TiN (100), bare, reaction LaCp3 → La(C5H5)2* + C5H5* (LaCp3 = tris(cyclopentadienyl)lanthanum) at a full inhibitor layer of aniline (bound by aniline → C6H6N* + ½ H2; 4.5 per nm²), less one molecule per cell,, 1.78 nm² cell by r2SCAN+rVV10 (remark: not checked against measurements; from a constrained structure, not a true saddle; its electronic state is in doubt; the inhibitors move aside, over an unknown barrier) → transition-state energy referenced to the reactants at infinite separation 4.25 eV, activation barrier relative to the adsorbed state 5.21 eV, increase in TS energy caused by the inhibitor, relative to the uninhibited surface, each at its best site 5.02 eV
amorphous SiO2 surface with an OH density of 4.1 nm⁻², reaction O-[C5H10F3Si]* + MoCl5 → O-MoCl4* + [C5H10F3Si]Cl at a full inhibitor layer of (dimethylamino)dimethyl(3,3,3-trifluoropropyl)silane (bound by SiMe2(C2H4CF3)(NMe2) + H* → SiC5H10F3* + C2H7N; 2.1 per nm²), 1.45 nm² cell by HSE06-D3(BJ)//r2SCAN+rVV10 (remark: not checked against measurements; one patch of a glass that a learned potential made; the slab has a lower form) → transition-state energy referenced to the reactants at infinite separation 1.62 eV, activation barrier relative to the adsorbed state 2.31 eV, ΔE, separated reactants → adsorbed products 0.11 eV, net reaction energy with reactants and products at infinite separation 0.15 eV
amorphous HfO2 surface with an OH density of 6.7 nm⁻², reaction GeCl4 → GeCl3* + Cl*, 1.19 nm² cell, gas at 10 Pa by transition-state theory on r2SCAN+rVV10 (remark: this method missed its lab check on sticking probabilities; a higher saddle may lie on the way; a lower path may exist; one patch of a glass that a learned potential made; with estimated vibrations) → log10(A / s⁻¹) for the reaction from the adsorbed state at 250 °C 12.9, log10 of the first-order rate constant for reaction of the adsorbed species, in s⁻¹, at 250 °C 7.4
bare copper(111), reaction CoCp(CO)2 → Co(C5H5)(CO)* + CO* (CoCp(CO)2 = dicarbonyl(cyclopentadienyl)cobalt) at a full inhibitor layer of acetylacetone (enol) (bound by Hacac → C5H7O2* + ½ H2; 2.7 per nm²), less one molecule per cell,, 1.48 nm² cell by r2SCAN+rVV10 (remark: not checked against measurements; an unconfirmed saddle; the inhibitors move aside, over an unknown barrier) → transition-state energy referenced to the reactants at infinite separation -1.02 eV, activation barrier relative to the adsorbed state 0.23 eV, increase in TS energy caused by the inhibitor, relative to the uninhibited surface, each at its best site 0.06 eV
bare ruthenium(0001), reaction MoOCl4 → MoCl4* + O*, 1.01 nm² cell by r2SCAN+rVV10 (remark: this method missed its lab check on barriers; a higher saddle may lie on the way; a lower path may exist) → transition-state energy referenced to the reactants at infinite separation -4.70 eV, highest energy barrier from a minimum lying on the path itself 0.18 eV
wurtzite ZnO(0001) surface hydroxylated with 5.6 OH/nm² at bridging sites, MoOCl4 adsorbed, 1.08 nm² cell by r2SCAN+rVV10 (remark: not checked against measurements; a lower, reacted state exists; includes a rearrangement of the surface; the polar slab has an unscreened field) → non-dissociative adsorption energy (negative if bound) -3.56 eV
bare TaN(100) (cubic, distorted), reaction [C2H6N]* + HfCl4 → Cl* + [C2H6N]HfCl3 at a full inhibitor layer of bis(dimethylamino)dimethylsilane (bound by SiMe2(NMe2)2 → SiC4H12N* + C2H6N*; 1.3 per nm²), 1.54 nm² cell by r2SCAN+rVV10 (remark: not checked against measurements; in the adsorbed product the ligand only bridges to the surface; its electronic state is in doubt; the ideal slab's distortion is peculiar to this cell) → ΔE, separated reactants → adsorbed products -0.42 eV
silicon (100)-(2×1) surface in which every dimer carries one OH group and one hydrogen atom (OH always on the same side of the row), reaction Si-H* + Ru(tmm)(CO)3 → Si-Ru(CO)3(tmm·H)* (Ru(tmm)(CO)3 = tricarbonyl(trimethylenemethane)ruthenium) at a full inhibitor layer of (dimethylamino)trimethylsilane (bound by SiMe3(NMe2) + H* → SiC3H9* + C2H7N; 3.4 per nm²), 1.18 nm² cell, gas at 10 Pa by transition-state theory on HSE06-D3(BJ)//r2SCAN+rVV10 (remark: not checked against measurements; a surface atom is drawn up, over an unknown barrier; an electron may have moved between the precursor and the surface; from a constrained structure, not a true saddle; its electronic state is in doubt; other bonds change too; with estimated vibrations) → log10 of the first-order rate constant for reaction of the adsorbed species, in s⁻¹, at 250 °C -50.6